Crystal  Space group  System  Theory  Remark  Height of the crossing point above the initial-state minimum in the configuration coordinate diagram, electron capture at q = +1 [eV]
HfZrO$_4$ (hafnium zirconium oxide)  Pc, monoclinic  V$_\text{O}$–H$_\text{i}$ complex, O site, 1 Hf + 2 Zr neighbours at a mean 2.11 Å, net moment 0 μB at charge +1 and 1 μB at charge 0  DD-r²SCAN  one charge is never the lowest (negative U); from an extrapolated curve; such barriers missed their lab check, and real ones can be far lower  0.01